DFT results

Cl substituting for Te (site 1 of 3) in TiSn3S4Te4 (space group Cm) (1 in 8) was studied in HSE06, where its computed ε(lowest unoccupied) − ε(highest occupied) equals 0.000 eV.
The Zn_{Ga} defect in SC16 gallium monoarsenide (1 out of 16) was studied in HSE06, where its computed ε(lowest unoccupied) − ε(highest occupied) equals 0.000 eV.
The neutral Vac_{N} defect in HgZnC₄N₄S₄ (space group P1, No. 1) (28 atoms/cell) was studied in HISS, where its computed ε(lowest unoccupied) − ε(highest occupied) equals 1.766 eV, its total spin magnetic moment of the cell equals 1 Bohr magnetons and its largest atomic spin magnetic moment equals 0.347 Bohr magnetons.
The Nb_{Ti} defect (next to 1 S and 5 Se) in a sheet of Hf₃Ti₂S₄Se₆ (1 out of 4) was studied in r2SCAN, where its computed ε(lowest unoccupied) − ε(highest occupied) equals 0.000 eV.
The neutral Vac_{Al} defect in YInAlN₃ (space group P2₁, No. 4) (36 atoms/cell) was studied in r2SCAN+D3(BJ), where its computed ε(lowest unoccupied) − ε(highest occupied) equals 0.594 eV.
The neutral Mo_{Te} defect (site 2 of 4) in molybdenum(IV) telluride (space group P6̄m2, No. 187) (48 atoms/cell) was studied in r2SCAN+rVV10, where its computed ε(lowest unoccupied) − ε(highest occupied) equals 0.000 eV.
The Al_{Si} defect in Ge₁₁Si (space group Pm, No. 6) (1 out of 4) was studied in PBEsol, where its computed ε(lowest unoccupied) − ε(highest occupied) equals 0.000 eV.
The neutral Hg_{Te} defect (site 6 of 7) in Cd₅Hg₂Te₇ (space group Cm, No. 8) (42 atoms/cell) was studied in r2SCAN, where its computed ε(lowest unoccupied) − ε(highest occupied) equals 0.000 eV.
The neutral S_{Pt} defect (6-fold site) in Pt₂AgS₃ (space group P3̄m1, No. 164) (36 atoms/cell) was studied in SCAN, where its computed ε(lowest unoccupied) − ε(highest occupied) equals 0.000 eV.
Within HSE06, the Se_{As} defect (site 4 of 4) in In₃Ga₃As₄Sb₂ (space group Pm, No. 6) (1 out of 8) is found to have a computed ε(lowest unoccupied) − ε(highest occupied) of 0.000 eV.
The Mn_{Al} defect in GaAlNP (space group Pmn2₁, No. 31) (25% Mn-doped) was studied in HSE06, where its computed ε(lowest unoccupied) − ε(highest occupied) equals 0.000 eV, its total spin magnetic moment of the cell equals 4 Bohr magnetons and its largest atomic spin magnetic moment equals 3.927 Bohr magnetons.
BaInSb (space group Pnma, No. 62) was studied in optB86b-vdW, where its computed ε(lowest unoccupied) − ε(highest occupied) equals 0.000 eV.
MgCu2P2O8 (space group P1) was studied in r2SCANh, where its computed ε(lowest unoccupied) − ε(highest occupied) equals 2.732 eV and its largest atomic spin magnetic moment equals 0.781 Bohr magnetons.
TiTcPtAl (space group F4̄3m, No. 216) was studied in LDA, where its computed ε(lowest unoccupied) − ε(highest occupied) equals 0.020 eV.
The Pb_{Si} defect (site 3 of 4) in SnSi₇Ge₈ (space group P4̄m2, No. 115) (1 out of 14) was studied in SOGGA, where its computed ε(lowest unoccupied) − ε(highest occupied) equals 0.028 eV.
Within HSE12, the In_{Mo} defect (site 3 of 3) in WMo₃Se₄Te₄ (space group Pmm2, No. 25) (1 out of 6) (remark: doubtful: the moment doesn't fit the electron count, so bands are partly filled on this k-mesh) is found to have a computed ε(lowest unoccupied) − ε(highest occupied) of 0.000 eV, a total spin magnetic moment of the cell of 1.502 Bohr magnetons and a largest atomic spin magnetic moment of 0.727 Bohr magnetons.